Simulation summary

| Formula | System | Functional | Net spin on the atom (in its Voronoi cell) [electrons] |
|---|---|---|---|
| elemental silicon | (O_i + N_Si) complex, charge 0, spin 1/2, about C1 symmetry, nucleus: Si with 3 Si at 2.32 to 2.33 Å, with the most spin | DD-PBE0 on HSE06 geometries | 0.524 |